CaSnZnO<sub>3</sub> (space group P4mm, #99), at p = 1 GPa by rev-vdW-DF2 -> change in volume -2.898 %
SiIn (space group I-4m2, #119), at p = 1 GPa by DFT (PBEsol) -> change in volume -1.409 %
La<sub>3</sub>Ag (space group P6<sub>3</sub>/mmc, #194), at p = 2 GPa by DFT (PBEsol) -> change in volume -4.172 %
SrZn2Sb2 (space group P-3m1), at 2 GPa by DFT (PBEsol) -> change in volume -3.741 %